Crystal  System  Theory  Remark  Result
oxygen interstitial close to the amorphous HfO2/amorphous InGaZn4O7 interface  InGaZn4O7 (amorphous), 7.1 Å in from interface 1, first coordination shell 1 In + 1 O + 1 Zn at defect charge 0 vs. 1 Ga + 1 In + 1 Zn at -2  r2SCAN  one site in one model; a metastable level in HSE06; the glass itself may hold the carrier; the defect moves or rebonds away from this site; the same calculation in HSE06 missed its lab check  (0/-1) charge transition level above the a-InGaZn4O7 VBM 0.90 eV
V_O with added S near the a-Al2O3/a-InGaZn4O7 interface  0.1 Å from interface 1 on the amorphous Al2O3 side  HSE06  one site in one model; a metastable level; the glass itself may hold the carrier; includes a wider rearrangement of the stack; this method missed its lab check  (+1/0) charge transition level above the a-InGaZn4O7 VBM 0.70 eV